Simulation summary

compound & space group & functional & remark & formation energy from the elements [eV per atom] \\
\hline
Sn5Mg3O8 & P4mm & rVV10 & - & -1.80 \\
Ba3Mg6Pt3Ag2Au & Fmm2 & DFT-PBEsol & - & -0.53 \\
Ga6AgSr & P4/mmm & PET-OMAD-S (machine-learned potential) & - & -0.28 \\
InZn2YMg & F222 & SOGGA & doubtful: it includes the strain energy of another functional's geometry & -0.28 \\
Cd4HgS2Te3 & Cm & DFT (r2SCAN) & - & -0.53 \\
Zn6Zr5Y & Immm & WC & doubtful: it includes the strain energy of another functional's geometry & -0.25 \\
HgCd3S3Se & Cm & DFT-PBEsol & - & -0.51 \\
Au3Ag3Ti4 & Cmmm & DFT (r2SCAN) & - & -0.22 \\
SiN & Pnnm & RPA@r2SCAN & - & -0.91 \\
Cs2PbCl2Br2 & I4/mmm & PET-OMat-S (machine-learned potential) & - & -1.72 \\
IrCoCr2C & C2/m & MS-PBEl & doubtful: it includes the strain energy of another functional's geometry & 0.12 \\
Ti2Si & I4/mcm & mBEEF & - & -0.66 \\